Within r2SCAN, ScZr2 (P6/mmm) is found to have a real part of the dielectric function at 633 nm of 5.7 and an imaginary part of the dielectric constant at a wavelength of 633 nm of 22. intermetallic Sc5Rh4Au (P4/mmm) was studied in r2SCAN, where its real part of the dielectric function at 633 nm equals -6.0 and its imaginary part of the dielectric constant at a wavelength of 633 nm equals 8.2. La4BiPTe2 (P2/m) was studied in r2SCAN+rVV10, where its real part of the dielectric function at 633 nm equals 8.0 and its imaginary part of the dielectric constant at a wavelength of 633 nm equals 4.5. Within r2SCAN, intermetallic Nb3W2Mo3 (Immm) is found to have a real part of the dielectric function at 633 nm of -3.7 and an imaginary part of the dielectric constant at a wavelength of 633 nm of 26. BiPd2Se3 (P-3m1) was studied in r2SCAN, where its real part of the dielectric function at 633 nm equals -5.7 and its imaginary part of the dielectric constant at a wavelength of 633 nm equals 20. Y2Pd3CuSn4 (P-4m2) was studied in r2SCAN, where its real part of the dielectric function at 633 nm equals -3.6 and its imaginary part of the dielectric constant at a wavelength of 633 nm equals 13. MgNi6Si6 (P6/mmm) was studied in r2SCAN, where its real part of the dielectric function at 633 nm equals -0.40 and its imaginary part of the dielectric constant at a wavelength of 633 nm equals 18. Within r2SCAN, intermetallic SrMg4In8 (I4/mmm) is found to have a real part of the dielectric function at 633 nm of -21 and an imaginary part of the dielectric constant at a wavelength of 633 nm of 26.